DFT results

[detailed balance with unit sticking on rev-vdW-DF2] adsorbed TaI5 on Si-terminated TaSi2(10-12) (remark: this method missed its lab check on binding energies; some starts fell apart, so it may be short-lived): lg(k_des/s⁻¹) at T = 200 °C = -11.2, lg(k_des/s⁻¹) at T = 300 °C = -6.2, lg(k_des/s⁻¹) at T = 400 °C = -2.6
[detailed balance with unit sticking on optB88-vdW//rev-vdW-DF2] MoOI4(ads) on the mixed Mo–Si termination of tetragonal MoSi2(110) (remark: the same calculation in rev-vdW-DF2 missed its lab check on binding energies): lg(k_des/s⁻¹) at T = 200 °C = -48.2, lg(k_des/s⁻¹) at T = 300 °C = -36.5, lg(k_des/s⁻¹) at T = 400 °C = -28.3
[detailed balance with unit sticking on r²SCAN+rVV10//rev-vdW-DF2] SiH3F adsorbed on Mo(321) (remark: the same calculation in rev-vdW-DF2 missed its lab check on binding energies; some starts fell apart, so it may be short-lived): lg(k_des/s⁻¹) at T = 200 °C = -11.9, lg(k_des/s⁻¹) at T = 300 °C = -7.0, lg(k_des/s⁻¹) at T = 400 °C = -3.5
[detailed balance with unit sticking on r²SCAN+rVV10//rev-vdW-DF2] adsorbed Si2H6 on Si-terminated Mo3Si(110) (remark: the same calculation in rev-vdW-DF2 missed its lab check on binding energies; an adsorbate has partly split): lg(k_des/s⁻¹) at T = 200 °C = -1.6, lg(k_des/s⁻¹) at T = 300 °C = 1.7, lg(k_des/s⁻¹) at T = 400 °C = 4.1
[detailed balance with unit sticking on rev-vdW-DF2] SiF4 on the (110) surface of tungsten (remark: this method missed its lab check on binding energies): lg(k_des/s⁻¹) at T = 200 °C = 12.9, lg(k_des/s⁻¹) at T = 300 °C = 13.1, lg(k_des/s⁻¹) at T = 400 °C = 13.3
[detailed balance with unit sticking on r²SCAN+rVV10//rev-vdW-DF2] SiH3CH3 adsorbed on Ru/Si-terminated CsCl-type RuSi(110) (remark: the same calculation in rev-vdW-DF2 missed its lab check on binding energies): lg(k_des/s⁻¹) at T = 200 °C = -3.0, lg(k_des/s⁻¹) at T = 300 °C = 0.3, lg(k_des/s⁻¹) at T = 400 °C = 2.7
[detailed balance with unit sticking on optB88-vdW//rev-vdW-DF2] cyclo-CH(CH2CH3)CH2CH2CH2CH2CH2 adsorbed on Ru(10-15) (remark: the same calculation in rev-vdW-DF2 missed its lab check on binding energies): lg(k_des/s⁻¹) at T = 200 °C = 4.1, lg(k_des/s⁻¹) at T = 300 °C = 6.4, lg(k_des/s⁻¹) at T = 400 °C = 7.9
[detailed balance with unit sticking on RPBE//rev-vdW-DF2] adsorbed SiO on Si-terminated Mo5Si3(110) (remark: the same calculation in rev-vdW-DF2 missed its lab check on binding energies): lg(k_des/s⁻¹) at T = 200 °C = -0.3, lg(k_des/s⁻¹) at T = 300 °C = 2.6, lg(k_des/s⁻¹) at T = 400 °C = 4.7
[detailed balance with unit sticking on rev-vdW-DF2] Al(CH3CH(CH2)CH3)F2 adsorbed on Al-terminated γ-TiAl(110) (remark: this method missed its lab check on binding energies): lg(k_des/s⁻¹) at T = 200 °C = -3.1, lg(k_des/s⁻¹) at T = 300 °C = 0.6, lg(k_des/s⁻¹) at T = 400 °C = 3.1
[detailed balance with unit sticking on r²SCAN+rVV10//rev-vdW-DF2] Al(CH3CH(CH2)CH3)2Cp/NiAl(110) (Al/Ni termination) (remark: the same calculation in rev-vdW-DF2 missed its lab check on binding energies; some starts fell apart, so it may be short-lived): lg(k_des/s⁻¹) at T = 200 °C = 5.4, lg(k_des/s⁻¹) at T = 300 °C = 7.7, lg(k_des/s⁻¹) at T = 400 °C = 9.4
[detailed balance with unit sticking on optB88-vdW//rev-vdW-DF2] Al/Rh-terminated RhAl(110) with adsorbed Al(CH3)2Cl (remark: the same calculation in rev-vdW-DF2 missed its lab check on binding energies): lg(k_des/s⁻¹) at T = 200 °C = 2.2, lg(k_des/s⁻¹) at T = 300 °C = 5.0, lg(k_des/s⁻¹) at T = 400 °C = 6.8
[detailed balance with unit sticking on rev-vdW-DF2] SiI3CH3 adsorbed on Si-terminated ZrSi2(021) (axes c < a < b) (remark: this method missed its lab check on binding energies): lg(k_des/s⁻¹) at T = 200 °C = 9.2, lg(k_des/s⁻¹) at T = 300 °C = 10.6, lg(k_des/s⁻¹) at T = 400 °C = 11.5
[detailed balance with unit sticking on rev-vdW-DF2] N/Ti-terminated TiN(100) with adsorbed C2H4 (remark: this method missed its lab check on binding energies): lg(k_des/s⁻¹) at T = 200 °C = 11.3, lg(k_des/s⁻¹) at T = 300 °C = 11.9, lg(k_des/s⁻¹) at T = 400 °C = 12.3
[detailed balance with unit sticking on optB88-vdW//rev-vdW-DF2] cyclo-CH2CH2CH2CH2CHCH adsorbed on Ir(111) (remark: the same calculation in rev-vdW-DF2 missed its lab check on binding energies): lg(k_des/s⁻¹) at T = 200 °C = 4.1, lg(k_des/s⁻¹) at T = 300 °C = 6.5, lg(k_des/s⁻¹) at T = 400 °C = 8.1
[detailed balance with unit sticking on r²SCAN+rVV10//rev-vdW-DF2] adsorbed AlH2Cl on Al-terminated Al3Ti(110) (remark: the same calculation in rev-vdW-DF2 missed its lab check on binding energies): lg(k_des/s⁻¹) at T = 200 °C = -5.1, lg(k_des/s⁻¹) at T = 300 °C = -1.3, lg(k_des/s⁻¹) at T = 400 °C = 1.4
[detailed balance with unit sticking on RPBE//rev-vdW-DF2] SiHF3 adsorbed on Si/Ti-terminated Ti5Si3(0001) (remark: the same calculation in rev-vdW-DF2 missed its lab check on binding energies; the program warned about an electronic state): lg(k_des/s⁻¹) at T = 200 °C = 6.4, lg(k_des/s⁻¹) at T = 300 °C = 8.3, lg(k_des/s⁻¹) at T = 400 °C = 9.5